Calculated properties

InVP2I2 [P-6m2] | MACE-MPA-0 (machine-learned potential) (remark: doubtful: it includes the strain energy of another functional's geometry) | enthalpy of formation -0.18 eV atom⁻¹
NaCaLaCl6 [P312] | PBEsol | enthalpy of formation -2.29 eV atom⁻¹
TiSiC2 [P3m1, no. 156], ordered, space group P3m1, 25% unlike pairs | PBEsol | enthalpy of formation -0.12 eV atom⁻¹
Pb2ZrTiO6 [R3m, no. 160] | r2SCAN | enthalpy of formation -2.66 eV atom⁻¹
rock-salt ZnS | r2SCAN+rVV10 (remark: doubtful: it includes the strain energy of another functional's geometry) | enthalpy of formation -0.73 eV atom⁻¹ [measured: ZnS (sphalerite, F-43m): formation enthalpy = -206 kJ/mol (298 K)]
MgSn2ZnO4 [P4/nmm, no. 129] | optB86b-vdW (remark: doubtful: it includes the strain energy of another functional's geometry) | enthalpy of formation -1.69 eV atom⁻¹
TaNb2N3 [Cm, no. 8] | PBEsol | enthalpy of formation -1.37 eV atom⁻¹
SrCoSiO4 [Pnma, no. 62] | PBE+U | enthalpy of formation -2.81 eV atom⁻¹
BaCaSn2O6 [I-42m, no. 121] | MACE-MPA-0+D3(BJ) (machine-learned potential) | enthalpy of formation -2.45 eV atom⁻¹
NaCuO [P4/mmm] | rSCAN (remark: doubtful: it includes the strain energy of another functional's geometry) | enthalpy of formation -0.97 eV atom⁻¹
ScFeS3 [Pm-3m] | PBE (remark: doubtful: it includes the strain energy of another functional's geometry) | enthalpy of formation -0.45 eV atom⁻¹
Sn4Pb4C5Ge3 [P3m1, no. 156] | vdW-DF-C09 (remark: doubtful: it includes the strain energy of another functional's geometry) | enthalpy of formation 0.94 eV atom⁻¹
In2GaAs2Sb [I4mm, no. 107] | r2SCAN+SOC (remark: doubtful: it includes the strain energy of another functional's geometry) | enthalpy of formation -0.01 eV atom⁻¹
InGaSSe [P-6m2, no. 187] | PBE+D3(BJ) | enthalpy of formation -0.56 eV atom⁻¹
Pb3CdTe4 [R-3m, no. 166] | PBE (remark: doubtful: it includes the strain energy of another functional's geometry) | enthalpy of formation -0.36 eV atom⁻¹
Na2CaZrO4 [P-1, no. 2] | PBE (remark: doubtful: it includes the strain energy of another functional's geometry) | enthalpy of formation -2.75 eV atom⁻¹
Sr2SbNbO6 [Pmm2, no. 25] | r2SCAN | enthalpy of formation -2.49 eV atom⁻¹
Mg2CdZnTe4 [Pm, no. 6] | PET-OMat-S (machine-learned potential) | enthalpy of formation -0.66 eV atom⁻¹
ordered Mg0.25Zn0.75Se [Cm, no. 8] | MACE-MPA-0 (machine-learned potential) | enthalpy of formation -0.85 eV atom⁻¹
ordered Sn0.125Si0.875C [P3m1, no. 156] | r2SCAN | enthalpy of formation -0.14 eV atom⁻¹
PbSi3C2Ge2 [Pmm2, no. 25] | PET-MAD-S 1.6 (machine-learned potential) | enthalpy of formation 0.39 eV atom⁻¹
Ti4Si3Ge [Cmmm] | LDA | enthalpy of formation -0.60 eV atom⁻¹
NiHgAsBr [P3m1] | SevenNet-l3i5 (machine-learned potential) (remark: doubtful: it relaxed to a cell whose proportions differ from the given one's by over 8%) | enthalpy of formation -0.17 eV atom⁻¹
TaMoN2 [Pmm2] | PET-MAD-S 1.6 (machine-learned potential) | enthalpy of formation -0.89 eV atom⁻¹